Calculated properties

Cd1 Cs1 La1 Te3 (Cmcm), Se on the Te site (4-fold site), 1/18 substitution; B1WC; theoretical widest gap near the Fermi level: 2.534 eV; theoretical gap between filled and empty levels: 2.534 eV
Co2 Ru3 (P$\bar{3}$m1), (10$\bar{1}$0)-oriented surface, 6.8 Å slab; r²SCAN; net moment: 0.89 μB/atom
Cu1 Ga5 (I4/mcm), neutral missing Ga atom (10-fold site), in the copper-rich limit, using a cell of 24 atoms; TM (remark: doubtful: it includes the strain energy of another functional's geometry); defect formation energy: 0.35 eV
rock-salt TaC (Fm-3m); optPBE-vdW; density of states within about 0.4 eV of the Fermi level: 0.317 states/eV per atom
WPd9Zn2 (P4/mmm), Pt substituting for Pd (site 2 of 4), 1 in 36; PBEsol; substitution energy: -0.05 eV
Pb6 Sr1 Y1 (Fm$\bar{3}$m); PET-OMAD-S (machine-learned potential); energy of formation: -0.37 eV/atom
Al3 B2 P5 (R3m); HSE06; theoretical widest gap near the Fermi level: 1.619 eV; theoretical gap between filled and empty levels: 1.619 eV
ordered In$_{0.2}$Ga$_{0.8}$As$_{0.8}$Sb$_{0.2}$ (Cm), neutral missing As atom (site 4 of 4), 30 atoms/cell; r²SCAN; mean outward shift of the defect site's first shell of neighbours: -0.148 Å; largest shift of a host atom: 0.756 Å
NbCu2 (P6/mmm), (10-11) surface, 10.5 Å film; N12; work function: 4.02 eV
C1 Si3 (P$\bar{1}$), P on the Si site (site 5 of 6), 1/24 substitution; PBEsol; lattice constant a: 3.420 Å; lattice constant b: 6.049 Å; lattice constant c: 11.47 Å; mean distance from the doped site to its 4 nearest neighbours: 2.294 Å; change in volume per atom: -0.160 %
CdSnBeSe3 (P21/m); PET-OMat-S (machine-learned potential); shear modulus (Hill average): 12.88 GPa; Young's modulus (Hill average): 33.01 GPa; highest zone-centre vibration of the computed cell: 511.3 cm⁻¹; Poisson's ratio (Hill average): 0.282; longitudinal speed of sound in a polycrystal: 2.898 km/s; transverse speed of sound in a polycrystal: 1.598 km/s
ordered CdS$_{0.25}$Te$_{0.75}$ (Pmn2$_{1}$), Sb on the Cd site (site 3 of 3), 1/16 substitution; LC-ωPBE; theoretical gap between filled and empty levels: 5.542 eV; net spin moment of the cell: 1 μB; largest spin moment on one atom: 0.537 μB
F8 Sr1 Y2 (C2), (001)-oriented surface, 15.4 Å slab; HSE12; ionization energy: 9.94 eV
Ba2SrPbSe4 (P2/m); HSE06; theoretical widest gap near the Fermi level: 2.878 eV; theoretical gap between filled and empty levels: 2.878 eV
InAl7P2As6 (Pm), Ga substituting for Al (site 6 of 7), 1 in 14; DSH; theoretical widest gap near the Fermi level: 2.229 eV; theoretical gap between filled and empty levels: 2.229 eV
Au2 Nb2 V1 (I4/mmm), (001)-oriented surface, 7.6 Å slab; r²SCAN; surface energy: 1.60 J/m2
Al2 Ir3 Mo1 (P4/mmm), (110)-oriented surface, 6.1 Å slab; LDA (remark: doubtful: it includes the strain energy of another functional's geometry); surface energy: 2.98 J/m2
Cu2MnGeS4 (Pmn21), neutral Ge vacancy, 32-atom cell, from the pure elements; PBEsol; defect formation energy: 2.21 eV
Ni8Pd2Al5Ga (I4/mmm); PET-OMat-S (machine-learned potential); energy of formation: -0.54 eV/atom
Au2 Ga5 (C2/c); BEEF-vdW; theoretical band gap: 0.00 eV
RuCoCu2Al5 (Imm2); PBEsol+DMFT; largest lasting moment of a d shell in the paramagnet: 0.562 μB; largest instantaneous moment of a d shell: 1.587 μB; mass enhancement of the quasiparticles: 1.433
Li1 Rh1 Sn1 Zr1 (F$\bar{4}$3m), Pd on the Rh site, 1/8 substitution; HSE06 (remark: doubtful: it includes the strain energy of another functional's geometry); substitution energy: 1.52 eV
Au5 In1 Sn6 (P$\bar{3}$m1); r²SCAN; density of states within about 0.4 eV of the Fermi level: 0.391 states/eV per atom
Ga2 Rh1 Ru1 (P4/mmm); r²SCAN+SOC; density of states within about 0.4 eV of the Fermi level: 0.390 states/eV per atom
Ag1 Bi1 Sr1 (P4/nmm), (001)-oriented surface, 15.0 Å slab; HSE03; work function: 2.60 eV
Ga3NPAs (Imm2); r²SCAN; volume: 17.7 Å³/atom
Na2TiO3 (C2/c), (001) surface, 10.0 Å film; HSE12s; theoretical band gap: 4.95 eV
As1 Nb1 O4 (P$\bar{1}$), Sn on the As site, 1/6 substitution; MS-PBEl (remark: doubtful: it includes the strain energy of another functional's geometry); substitution energy: 1.05 eV
YScO3 (Pnma), (001) surface, 10.8 Å film; PBEsol; theoretical band gap: 3.58 eV; vs experiment: YScO3 (phase not stated): band gap 5.8 eV (film, co-sputtered on Ge)
B1 Cu1 S1 Se1 (Cc); PBEsol; hole mass (harmonic mean over directions): 0.349 m_e; shear modulus (Hill average): 59.57 GPa; Young's modulus (Hill average): 152.2 GPa; Poisson's ratio (Hill average): 0.278; longitudinal speed of sound in a polycrystal: 6.161 km/s
Al3 Fe2 Ru1 (P4/mmm); AM05; density of states within about 0.4 eV of the Fermi level: 0.890 states/eV per atom; spin polarisation near the Fermi level: -49.97 %; largest spin moment on one atom: 1.591 μB
Mg5 O6 V1 (C2/m), neutral missing Mg atom (site 3 of 3), 36 atoms/cell; HSE06 (remark: doubtful); theoretical widest gap near the Fermi level: 2.543 eV